Simulation summary

compound; space group; system; functional; result
tungsten disulfide; -; recoil event initiated on the tungsten sublattice, 2H, bonded to 6 S, 150-atom periodic cell, 0 K, lattice optimised with r2SCAN+rVV10, PKA direction about 3° off a bond, pointed at that neighbour, 3° from the closest bond, 130° off the c axis, path 0.1 Å from the S atom lying 2.4 Å ahead; r²SCAN molecular dynamics; "largest single-atom E_kin excluding the struck atom, following a recoil of 6.91 eV 1.8 eV; largest single-atom E_kin excluding the struck atom, following a recoil of 11.9 eV 3.4 eV; largest single-atom E_kin excluding the struck atom, following a recoil of 17.2 eV 5.3 eV; largest single-atom E_kin excluding the struck atom, following a recoil of 20.6 eV 6.6 eV; largest single-atom E_kin excluding the struck atom, following a recoil of 24.8 eV 8.3 eV; largest single-atom E_kin excluding the struck atom, following a recoil of 27.1 eV 9.2 eV"
SiC; P63mc; recoiling Si atom, 4H polytype, on one of the polytype's inequivalent sites, bonded to 4 C, 192-atom cell at 0 K, kicked along [1 -0.61 -0.39 0.7], 33° from pointing at a bonded neighbour, on a line that passes 0.7 Å from the Si atom 3.0 Å ahead; r²SCAN molecular dynamics; "largest single-atom E_kin excluding the struck atom, following a recoil of 35.7 eV 6.5 eV; largest single-atom E_kin excluding the struck atom, following a recoil of 42.8 eV 8.3 eV; largest single-atom E_kin excluding the struck atom, following a recoil of 51.4 eV 11.1 eV; largest single-atom E_kin excluding the struck atom, following a recoil of 61.6 eV 14.6 eV; largest single-atom E_kin excluding the struck atom, following a recoil of 74 eV 18.9 eV; largest single-atom E_kin excluding the struck atom, following a recoil of 81 eV 21.4 eV"
BN; F-43m; recoiling N atom, bonded to 4 B, 184-atom cell at 0 K, kicked about 3° off [-1-1-1], 3° from pointing at a bonded neighbour, on a line that passes 0.1 Å from the B atom 1.6 Å ahead; r²SCAN molecular dynamics; "largest single-atom E_kin excluding the struck atom, following a recoil of 32.6 eV 19.3 eV; largest single-atom E_kin excluding the struck atom, following a recoil of 35.7 eV 21.8 eV; largest single-atom E_kin excluding the struck atom, following a recoil of 42.8 eV 27.4 eV; largest single-atom E_kin excluding the struck atom, following a recoil of 51.4 eV 34.4 eV; largest single-atom E_kin excluding the struck atom, following a recoil of 61.6 eV 42.8 eV; largest single-atom E_kin excluding the struck atom, following a recoil of 74 eV 53.3 eV"
IGZO; -; recoil event initiated on the oxygen sublattice, layered, Ga/Zn ordering, b < a < c, PKA with 2 Ga and 2 Zn nearest neighbours, 182 atoms at 0 K, fired in the [1 -0.3 -0.75] direction, 42° from the closest bond, track passing 0.3 Å from the O atom 2.6 Å ahead; r²SCAN molecular dynamics; "largest single-atom E_kin excluding the struck atom, following a recoil of 11.9 eV 3.2 eV; largest single-atom E_kin excluding the struck atom, following a recoil of 14.3 eV 3.4 eV; largest single-atom E_kin excluding the struck atom, following a recoil of 17.2 eV 2.7 eV; largest single-atom E_kin excluding the struck atom, following a recoil of 20.6 eV 5.7 eV"